Computed values

Q: What does PBEsol give for Sr₃SeTe₂ (P-3m1, No. 164)?
A: The static relative permittivity is 12.

Task: estimate the r²SCAN-L result for LaPtSiN (P4/nmm, No. 129).
Answer: mean density of states in a window of roughly ±0.2 eV centred on EF 0.414 states/eV per atom

Task: estimate the rSCAN result for CrB-type tantalum monoboride (+0.75% [001] uniaxial strain).
Answer: mean density of states in a window of roughly ±0.2 eV centred on EF 0.201 states/eV per atom and mean carrier speed at the Fermi energy 6.685 10⁵ m/s

Q: What does PBEsol give for CdHgS₂ (P3m1, No. 156)?
A: The mean atomic volume is 25 Å3/atom.

Task: estimate the PBEsol result for CaAuZn₂Ge (I4mm, No. 107).
Answer: second-order elastic constant C33 136.6 GPa, second-order elastic constant C44 29.52 GPa, unscreened plasma energy averaged over polarisation directions 5.742 eV, bare in-plane plasma frequency ωp,ab 4.986 eV, free-carrier plasma energy in the c direction 7.014 eV and product of resistivity and electron mean free path, averaged over directions 13.43 10⁻¹⁶ Ω m²

Q: What does PET-OMat-S+D3(BJ) (machine-learned potential) give for W₃MoS₂Se₆ (P3m1, No. 156) ((0001) biaxial strain, ε∥ = +1.5%, ε⊥ = 0)?
A: The lowest zone-center optical phonon frequency (negative if imaginary) is 14.94 cm-1.

Task: estimate the HSE06 result for K3ScCl6 (R-3) (+1.6% uniaxial strain along [0001]).
Answer: cell length a 7.698 Å, c 18.38 Å, mass per unit volume 1.980 g/cm3, mean nearest-neighbor separation 2.694 Å, min. Cl–1NN distance 2.501 Å and maximum first-shell bond length around chlorine 2.501 Å

Task: estimate the GFN1-xTB (tight binding) result for SnSi₃ (Cmcm, No. 63).
Answer: mean atomic volume 24 Å3/atom